Simulation summary

Task: estimate the r2SCAN+D3(BJ) result for hafnium zirconium vanadium sulfide (HfZrVS6) (R3).
Answer: magnetic moment per atom 0.1 μB/atom

Q: What does r²SCAN give for V7Fe6 (R-3m) (remark: doubtful)?
A: The magnetic moment per atom is 0.7 μB/atom.

Q: What does HSE06 give for a (110) slab of CoPd2Al3 intermetallic (P4/mmm) (6.2 Å slab)?
A: The magnetic moment per atom is 0.2 μB/atom.

Q: What does PBEsol give for a (001) film of GdP (about 8 Å thick)?
A: The magnetic moment per atom is 3.5 μB/atom.

Q: What does PBEsol+SOC give for Mn4Co3Ni intermetallic (P4/mmm)?
A: The magnetic moment per atom is 2.1 μB/atom.

Q: What does v2-sregTM give for a free-standing 2D crystal of VMoSe2Te2 (Pm) (1 layer thick)?
A: The magnetic moment per atom is 0.2 μB/atom.

Task: estimate the EV93 result for Fe2IrRh6 intermetallic (C2/m).
Answer: magnetic moment per atom 0.7 μB/atom

Task: estimate the PBEsol result for a (11-20) slab of RhCo3Ni2 intermetallic (P3m1) (7.6 Å slab).
Answer: magnetic moment per atom 1.2 μB/atom

Task: estimate the N12 result for a (100) slab of Co6Pd intermetallic (I4/mmm) (6.3 Å slab).
Answer: magnetic moment per atom 1.5 μB/atom

Task: estimate the LDA result for titanium chromium nitride (Ti4CrN5) (I4/mmm) (remark: not the ground state).
Answer: magnetic moment per atom 0.0 μB/atom

Task: estimate the mBEEF result for Mn2NiCoCa6O12 (R32) (remark: not the ground state).
Answer: magnetic moment per atom 0.5 μB/atom

Q: What does HSE12s give for Co5Rh2Ni intermetallic (Cm) (remark: doubtful: the run may have ended in a false, metastable or unconverged electronic or spin state)?
A: The magnetic moment per atom is 1.6 μB/atom.